formula; space group; case; theory; remark; mean dopant-site bond length (CN = 5) [Å]
tetragonal ordered W0.5Mo0.5O3; P4mm, No. 99; Nb on the W site (Nb(W)), 1 in 4; DFT (r2SCAN); doubtful: the cell's symmetry or starting geometry may have kept it from a lower structure; 1.932